AgCd2AlSe4 (silver cadmium aluminum selenide) (I-42m, #121) by DFT-PBEsol -> elastic Debye temperature 200.0 K
Mg-Pd compound MgPd8 (I4/mmm, #139), (100)-oriented surface, 4.1 Å film by DFT-HSE06 (remark: doubtful: it includes the strain energy of another functional's geometry) -> surface energy 1.58 J/m2
HfNbN2 (hafnium niobium nitride) (Pbcm, #57), Nb_Hf^0, 32-atom cell by DFT-PBEsol -> density of states within about 0.4 eV of the Fermi level 0.313 states/eV per atom
Nb2TiSiC4 (P3m1), V substituting for Nb (site 2 of 2), 1 in 8 by WC -> density of states within about 0.4 eV of the Fermi level 0.437 states/eV per atom
ordered Ga0.25Al0.75As (R3m, #160), Sn_Al (site 4 of 6), 1 in 18 by BLYP (remark: doubtful: it includes the strain energy of another functional's geometry) -> substitution energy 2.27 eV
BaTi2Nb2O6 (barium titanium niobium oxide) (P4/mmm, #123), V_Ti^0, 33-atom cell, from the pure elements by MACE-MPA-0+D3(BJ) (machine-learned potential) -> defect formation energy 3.19 eV
Zr3Ti3NiSb2 (zirconium titanium nickel antimonide) (P31m, #157) by HSEsol -> density of states within about 0.4 eV of the Fermi level 0.634 states/eV per atom
SnBiSe3 (P21/m), (010) surface, 8.1 Å film by DFT-r2SCAN -> surface energy 0.21 J/m2
CsHS2O7 (P-1, #2), (010)-oriented surface, 7.6 Å film by DFT-r2SCAN -> calculated band gap 6.29 eV
Nb-Co-Cu compound NbCo2Cu (Fm-3m, #225), Ni_Cu, 1 in 8 by LAK -> density of states within about 0.4 eV of the Fermi level 0.561 states/eV per atom
3R-gallium monoselenide, Zn_Se (site 2 of 2), 1 in 14 by HSE06+D3(BJ) -> calculated gap between filled and empty levels 0.770 eV, net spin moment of the cell 2 μB, largest spin moment on one atom 0.221 μB
LaCo2AsN (Cmcm), (100) surface, 5.6 Å film by HSEsol -> largest spin moment on one atom 1.904 μB
MoCoSi (F-43m), Al substituting for Co, 1 in 8 by DFT-PBEsol -> lattice constant a 5.522 Å, mean distance from the doped site to its 8 nearest neighbours 2.426 Å, change in volume per atom 1.688 %
Au5Ag4Zn4 (I4/m), (110) surface, 21.3 Å film by SG4 -> work function 4.02 eV
LiBa4Ta3O12 (lithium barium tantalum oxide) (Im-3m, #229), V_O^0 (5-fold site), 40-atom cell, from the pure elements by DFT-r2SCAN -> defect formation energy 6.35 eV
Ba2Ag4SnGe3 (barium silver tin germanide) (P-4m2, #115), V_Ba^0, 30-atom cell by DFT-r2SCAN -> density of states within about 0.4 eV of the Fermi level 0.494 states/eV per atom
InB3N4 (P3m1, #156), (11-20)-oriented surface, 4.1 Å film by MACE-MPA-0 (machine-learned potential) -> surface energy 0.39 J/m2
BaOsFeO6 (barium osmium iron oxide) (P312, #149), O_i^0, 27-atom cell, from the pure elements by DFT-r2SCAN -> defect formation energy 0.97 eV
YCu6O8 (yttrium copper oxide) (Fm-3m, #225), N_O, 1 in 32 by DFT-r2SCAN -> substitution energy 3.55 eV
Sc4Rh3Cu (P4/mmm), (110) surface, 4.5 Å film by DFT-r2SCAN -> surface energy 1.50 J/m2
RbCdCrCl6 (P312), Ti substituting for Cr, 1 in 6 by DFT-r2SCAN -> substitution energy -1.63 eV
chalcopyrite magnesium silicon arsenide, Mn_Mg, 1 in 10 by r2SCAN+rVV10 -> net spin moment of the cell 5 μB, largest spin moment on one atom 4.348 μB
Fe-Co-Ni compound Fe2Co3Ni4 (C2/m, #12) by DFT-r2SCAN -> net moment 1.55 μB/atom
Zr-Zn-Sn compound Zr2Zn3Sn3 (Pmmm, #47) by SevenNet-l3i5 (machine-learned potential) -> volume 20.0 Å³/atom
Ca4Zn3In (I4/mmm), (100) surface, 13.0 Å film by DFT-HSE06 -> density of states within about 0.2 eV of the Fermi level 0.535 states/eV per atom
Ba-Ca-Pb compound BaCaPb (P4/nmm, #129), (101)-oriented surface, 8.9 Å film by WC (remark: doubtful: it includes the strain energy of another functional's geometry) -> surface energy 0.76 J/m2
Cr-Zn compound CrZn4, film with its surfaces parallel to the (110) planes, about 13 Å thick ({210} on the underlying cubic axes) by DFT-PBEsol -> work function 4.14 eV
RuZn2Si, (10-10) film, about 10 Å thick (on the ordered crystal's own axes) by DFT-r2SCAN -> work function 4.33 eV
Zn5S2SeTe2 (R3m, #160), V_Te^0 (site 2 of 2), 40-atom cell by DFT-r2SCAN -> mean outward shift of the defect site's first shell of neighbours -0.261 Å, largest shift of a host atom 0.617 Å
sodium metagallate, film with its surfaces parallel to the (010) planes, about 7 Å thick, with Cu for the outermost Na by DFT-r2SCAN -> electron affinity 3.90 eV
Ti2Au (I4/mmm), neutral Au vacancy, 27-atom cell, Ti-rich by rMS-RPBEl (remark: doubtful: it includes the strain energy of another functional's geometry) -> defect formation energy 0.92 eV
PdCoO2 delafossite, Sc_Co, 1 in 7 by OFR2 -> density of states within about 0.4 eV of the Fermi level 0.271 states/eV per atom